DFT results

(0001) face of ruthenium with 25% of its hcp hollows filled by oxygen in a 2×2 superstructure, Si atom (in C2H6ClSi; bonded to 2 C and Cl, and to O of the surface) of reacted SiMe2Cl2 (split into C2H6ClSi (on O and Ru) and Cl (on Ru)), coverage = 0.99/nm2 / RPBE ΔSCF on r2SCAN+rVV10 geometries (remark: not checked against measurements; other products may be lower) / core-level Si 2p3/2 binding-energy shift (relative to Si bonded to 2 C and 2 Cl in gaseous SiMe2Cl2, after adding the adsorbate-free surface's work function) -1.59 eV
clean (101̄0) face of InN, reaction Be (adatom) + In (top layer) → Be (top layer) + In (adatom) (incorporation of an adatom), A = 1.61 nm² per surface cell / HSE06-D3(BJ)//r2SCAN+rVV10 (remark: not checked against measurements; a carrier lies partly on the slab's underside; its electronic state is in doubt) / incorporation energy (negative if favorable) -1.79 eV
low-density non-crystalline InGaZnO₄ (mass density 4.75 g/cm³), O atom (of a hydroxyl; neighbours Ga at 1.96 Å (which has 4 O), In at 2.23 Å (5 O), Zn at 2.25 Å (4 O); H at 0.969 Å; 0.97 Å from the defect) at interstitial H (charge -1; as a hydroxyl; nearest metals Ga at 2.4 Å, Zn at 2.6 Å, In at 2.6 Å, Ga at 3.0 Å and Ga at 3.1 Å) / HSE06 ΔSCF on r2SCAN geometries (remark: a learned potential made the glass; metals trap two of the electrons, and in HSE06 such forms are almost never as stable as charge +1; includes a lasting rearrangement of the glass; without the cell's charged background, about 0.2 eV higher per unit of positive charge) / XPS chemical shift ΔE_b of the O 1s level relative to its mean in the defect-free film 1.88 eV
freestanding HfO₂ membrane with (112) faces and 8 cation layers, derived from the tetragonal P42/nmc polymorph, top and bottom surfaces each with 4 H₂O added per 36 Å², Miller indices of the 3.6 × 3.6 × 5.2 Å cell / r2SCAN+rVV10 (remark: not checked against measurements; it may have no barrier to the lower form; only metastable) / interlayer spacing between cation layers 1 and 2 (numbered from the surface, averaged over both faces) 1.653 Å / interlayer spacing between cation layers 2 and 3 (numbered from the surface, averaged over both faces) 1.960 Å / interlayer spacing between cation layers 3 and 4 (numbered from the surface, averaged over both faces) 1.756 Å / interlayer spacing between cation layers 4 and 5 (numbered from the surface, averaged over both faces) 1.872 Å